We ran r²SCAN on Cu2Ti2O5 [P-1] and found that its net spin moment is 0.00 μ_B/atom. We ran PBEsol on MgSc2O4 [Fd-3m] and found that its net spin moment is 0.00 μ_B/atom. We ran r2SCAN+rVV10 on Hf2TaCl [R-3m] and found that its net spin moment is 0.00 μ_B/atom. When Co2Ni3Pt6 [I4/mmm] is calculated with PBEsol, the net spin moment is 0.73 μ_B/atom. When BiNiSe [Pmn2_1] is calculated with r2SCAN+rVV10, the net spin moment is 0.12 μ_B/atom. When ScTiCo2Si2 [P2_1/m] is calculated with r²SCAN, the net spin moment is 0.01 μ_B/atom. When Hf6Ge7Se7 [Cmc21] is calculated with r2SCAN+rVV10, the net spin moment is 0.00 μ_B/atom. When Cs5C16 [R-3m] is calculated with r2SCAN+rVV10, the net spin moment is 0.00 μ_B/atom.